Simulation summary

bare (10-10) surface of AlN, ordered monolayer of the thiol C2H6S (R-SH → RS* + H*, R = ethyl, H* on a surface anion), 3.24 × 10¹⁴ molecules/cm², 1 per cell by r2SCAN+rVV10 on rev-vdW-DF2 geometries (remark: not checked against measurements) → grafting energy per molecule from the vapour onto the ungrafted surface (favourable when negative) -3.31 eV
clean tantalum (110) surface, ordered monolayer of the thiol C12H10S (R-SH → RS* + ½ H2, R = biphenyl-4-yl), 3.72 × 10¹⁴ molecules/cm², 2 per cell by r2SCAN+rVV10 on rev-vdW-DF2 geometries (remark: not checked against measurements; a packing with broken molecules is lower, so the layer may not last) → grafting energy per molecule from the vapour onto the ungrafted surface (favourable when negative) -3.70 eV
clean (101) facet of anatase-phase TiO₂, ordered monolayer of the carboxylic acid C12H25NO2 (R-COOH → RCOO* + H*, R = 11-aminoundecyl, H* on a surface anion), 3.45 × 10¹⁴ molecules/cm², 2 per cell by BEEF-vdW on rev-vdW-DF2 geometries (remark: not checked against measurements) → grafting energy per molecule from the vapour onto the ungrafted surface (favourable when negative) -1.77 eV